Computed values

interstitial chlorine in amorphous InGaZnO4 quenched at 3 K/ps, charge -1, as a chloride ion, with Cl bonded to In at 2.64 Å, Ga at 2.65 Å
functional: r²SCAN
remark: a learned potential made the glass
highest harmonic frequency from a partial Hessian of the defect atoms only: 212 cm⁻¹
Bader effective charge of that Cl: -0.69 e

CoCp(CO)2 adsorbed on Si(100)-(2×1), with one Cl on each dimer atom, coverage 0.85 per nm², intact
functional: rev-vdW-DF2//r²SCAN+rVV10
remark: not checked against measurements
ΔE_ads (negative means binding): -0.39 eV

aqueous cleavage of the Si-O bond of Si(OSiH3)F2-OSiH3 (a cluster model of SiO2) by water (helped by acetic acid), 3 further explicit waters, etchant at 1 mol/L, associative path
functional: ωB97M-V/SMD//B3LYP-D4
remark: this method missed its lab check; the change with temperature is unreliable
activation free energy at 80 °C (largest rise from the reactants or any earlier minimum): 58.6 kJ/mol
base-10 logarithm of the per-bond Eyring rate in s⁻¹ at 80 °C and an etchant concentration of 1 mol L⁻¹: 4.2

bare Nb(110) surface, surface Nb atom (bonded to 14 Nb; 2.2 Å below the surface's top heavy atom; one of 16 alike)
functional: RPBE ΔSCF on r²SCAN+rVV10 geometries
remark: its lab check passed, but had no case like this
Nb 3d5/2 core-level binding energy (CLBE, Fermi-level reference, aligned to one measured peak): 202.35 eV
Nb 3d5/2 relative binding energy (substrate line set to zero): 0.08 eV

gas-phase ion-pair formation e⁻ + CF2=CFCH=CH2 → C2F3⁻ + C2H3⁺ + e⁻, parent molecule: 1,1,2-trifluoro-1,3-butadiene
functional: PBE0-D3(BJ)//ωB97X-D3(BJ)
remark: not checked against measurements
thermodynamic threshold (T = 0 K): 11.84 eV

HfO2 (polar orthorhombic, No. 29) doped with Sc and W on 6.25% and 3.12% of the cation sites respectively, stress-free, one quasi-random Hf29Sc2WO64 cell
functional: GGA-PBEsol
remark: not checked against measurements
polycrystalline bulk modulus in the Hill approximation: 211 GPa
modulus of rigidity (Hill average): 110 GPa

bare W(110), HfCl4 adsorbed on a full inhibitor layer of thiophene (bound by thiophene → C4H4S*; 2.7 per nm²), less one molecule per cell,, 1.48 nm² cell
functional: r²SCAN+rVV10
remark: not checked against measurements
molecular adsorption energy (negative if bound): -2.65 eV

polar orthorhombic (Pca21) Hf0.5Zr0.5O2 with Ce on 9.38% of the cation sites, stress-free, one quasi-random Zr15Hf14Ce3O64 cell, single domain, axis 1 the long one and 3 along the polarization as counted from fluorite
functional: r²SCAN
remark: not checked against measurements
piezoelectric modulus d33: -2.1 pm/V
piezoelectric modulus d31: -3.6 pm/V
piezoelectric modulus d32: -2.0 pm/V
piezoelectric modulus d15: -3.1 pm/V
piezoelectric modulus d24: 8.0 pm/V
d33,f piezo coefficient of a clamped thin film (c-axis direction): -3.88 pm/V

Ir(111)-(2×2)-O (θ = 1/4, fcc sites), surface Ir atom (bonded to 9 Ir, and to Br of the adsorbate; 1.2 Å below the adsorbate-free surface's top heavy atom) beside intact adsorbed Br2, coverage 0.98 per nm²
functional: RPBE ΔSCF on r²SCAN+rVV10 geometries
remark: at best metastable, as a reacted form is lower
Ir 4f7/2 core-level binding energy (CLBE, Fermi-level reference, aligned to one measured peak): 60.48 eV
Ir 4f7/2 relative binding energy (substrate line set to zero): -0.33 eV

Mo(110)-(2×1)-O (θ = 1/2, 3-fold hollow sites), surface Mo atom (bonded to O and 10 Mo, and to S of the adsorbate; 1.1 Å below the adsorbate-free surface's top heavy atom) beside reacted HexSH (split into C6H13S (on Mo) and H (on Mo)), coverage 0.89 per nm²
functional: r²SCAN+rVV10
remark: other products may be lower
d_Mo-O: 2.08 angstrom
minimum Mo–Mo bond length: 2.66 angstrom
maximum Mo–Mo bond length: 3.18 angstrom
surface–adsorbate Mo–S bond length: 2.39 angstrom

Al at the grain boundary of a Σ5 (001) twist bicrystal of fcc Rh, 1.38 solute atoms per nm²
functional: RPBE
remark: the same calculation in r2SCAN missed its lab check
segregation energy at the most stable site, relative to the most stable site in bulk Rh (negative = bound): -0.14 eV

bis(N,N'-diisopropylacetamidinato)cobalt adsorbed on hydroxylated α-Al2O3(0001), with 15.3 bridging OH per nm², coverage 0.73 per nm², intact
functional: ωB97M-V//r²SCAN+rVV10
remark: not checked against measurements
ΔE_ads (negative means binding): -1.41 eV

non-crystalline Si3N4 with 4.3 surface NH2 and 4.3 surface NH per square nanometer, reaction RuO4 → RuO4* (in which the surface's Si-N bond parts) at a full inhibitor layer of 2,2,6,6-tetramethyl-3,5-heptanedione (enol) (bound by Hthd + NH2* → C11H19O2* + NH3; 1.7 per nm²), less one molecule per cell,, 1.16 nm² cell, gas at 10 Pa
functional: transition-state theory on r²SCAN+rVV10
remark: not checked against measurements; from a constrained structure, not a true saddle; its edge-sharing tetrahedra may be unusually reactive; one patch of a glass that a learned potential made; the reference layer relaxed to a lower form; the slab has a lower form; with estimated vibrations
log10(ν / s⁻¹) of the reaction out of the adsorbed state at 250 °C: 12.3
log10 of the rate constant from the adsorbed state in s⁻¹ at 250 °C: -28.7

amorphous SiO2 with 4.1 OH/nm², reaction O-H* + Hf(NO3)4 → O-Hf(NO3)3* + HNO3 at a full inhibitor layer of bis(dimethylamino)dimethylsilane (bound by SiMe2(NMe2)2 + H* → SiC4H12N* + C2H7N; 2.1 per nm²), 1.45 nm² cell
functional: optB88-vdW//r²SCAN+rVV10
remark: not checked against measurements; from a constrained structure, not a true saddle; one patch of a glass that a learned potential made; the slab has a lower form
transition-state energy relative to the separated reactants: 0.02 eV
activation energy E_a referenced to the adsorbed state: 0.78 eV
ΔE_TS, inhibited minus uninhibited surface, each at its best site: 0.54 eV

t-HfO2 (101) slab in vacuum (P42/nmc, 8 cation layers), indexed on a 3.6 × 3.6 × 5.2 Å cell, bare
functional: one-shot HSE06 on r²SCAN+rVV10 orbitals and geometries
remark: not checked against measurements; the k-mesh can miss a band edge
EA (bulk band edge, mean of both faces): 2.00 eV

RhClBr → RhBr + Cl (gas phase)
functional: ωB97M-V//ωB97X-D3(BJ)
remark: not checked against measurements
dissociation energy at 0 K: 2.98 eV

gaseous ZrCpBr, name: bromo(cyclopentadienyl)zirconium
functional: ωB97X-D3(BJ)
Zr Hirshfeld charge: 0.39 e
Hirshfeld (stockholder) charge of coordinated cyclopentadienyl: -0.12 e
Br Hirshfeld charge: -0.28 e
Hirshfeld spin population ρ_spin(Zr): 1.71
integrated spin density on the cyclopentadienyl moiety (Hirshfeld partitioning): 0.26
Hirshfeld spin population ρ_spin(Br): 0.04

S substituting for Mo at the coincidence interface of tetragonal MoSi2(110) with Ti-terminated TiN(111), one solute atom per 0.71 nm², matched at 4:9 surface cells, rotated by 0.1°, TiN strained by 0.9% and 0.6%
functional: GGA-PBEsol
remark: the same calculation in r2SCAN missed its lab check; an idealized interface, with no sites tried inside the TiN; the conductor would break within itself first
Δ(2γ_int) per solute atom in the Rice-Wang model, solute on the TiN fracture surface (negative = embrittling): -3.83 eV

(10-10) 180° domain wall in wurtzite Al0.833Mg0.083Zr0.083N, the zigzag inversion boundary IDB*, one random arrangement of 216 sites
functional: PBEsol on r²SCAN+rVV10 geometries
remark: not checked against measurements
domain-wall energy: 201 mJ/m²

reaction Ti(N(CH3)2)(NH2)* → Ti(HN(CH3)2)(NH)* on N/Ti-terminated TiN(100)
functional: optB88-vdW//rev-vdW-DF2
remark: the same calculation in rev-vdW-DF2 missed its lab check
energy barrier for the surface reaction from the adsorbed initial state: 2.27 eV

gas-phase reaction LaMe3 → LaMe2 + Me
functional: a collision-limit estimate on ωB97M(2)//PBE0-D3(BJ)
remark: not checked against measurements
upper-bound log10 k(p→∞) at 200 °C, with k in s⁻¹: -10.8
upper-bound log10 k(p→∞) at 300 °C, with k in s⁻¹: -5.9
upper-bound log10 k(p→∞) at 400 °C, with k in s⁻¹: -2.4

TaAl3 (space group I4/mmm), D022 structure
functional: RPBE
unit-cell parameter a: 3.882 angstrom
unit-cell parameter c: 8.610 angstrom

gas-phase electron-impact dissociative ionization GaF2I + e⁻ → F⁺ + GaFI + 2e⁻
functional: CCSD(T)//ωB97X-D3(BJ)
remark: not checked against measurements
thermodynamic threshold (T = 0 K): 22.52 eV

O vacancy near the interface of HfO2/SiO2 on Si(001), 0.7 Å into the amorphous SiO2 from interface 1, the upper (001) face of Si against SiO2, total charge 0, reaction: Si-Si + HF → Si-F + H-Si
functional: HSE06 + transition-state theory with a kT/h prefactor
remark: one path at one site in one model; an end point may not be fully relaxed; not checked against measurements
log10(k_reverse [s⁻¹]) at 125 °C, incl. ZPE: -21.5
log10(k_reverse [s⁻¹]) at 400 °C, incl. ZPE: -7.2